H/Si(001)-(2×1) surface subjected to −1.5% in-plane biaxial strain, neutral In atom on Si's site, lateral cell size 2.29 nm² by r²SCAN+rVV10 -> mean length of the In atom's bonds to the host (in the top atomic layer) 2.65 Å, mean length of the In atom's bonds to the host (in the second atomic layer) 2.57 Å, mean length of the In atom's bonds to the host (in the third atomic layer (between the dimer rows)) 2.55 Å, mean length of the In atom's bonds to the host (in the third atomic layer (under a dimer row)) 2.54 Å, mean length of the In atom's bonds to the host (in the fourth atomic layer (between the dimer rows)) 2.54 Å, mean length of the In atom's bonds to the host (in the fourth atomic layer (under a dimer row)) 2.50 Å